SCAN gives neutral fluorine in an interstitial position in GeSi5 (P3m1, No. 156) (Ge-rich case, periodic cell with 24 atoms) (remark: doubtful: it includes the strain energy of another functional's geometry) a formation energy of -1.13 eV.
r²SCAN predicts that a neutral sodium vacancy (site 2 of 4) in Na6AuCuO4 (Cmmm, No. 65) (supercell size: 48 atoms, reference: pure elements) (remark: doubtful: it includes the strain energy of another functional's geometry) has a formation energy of 2.88 eV.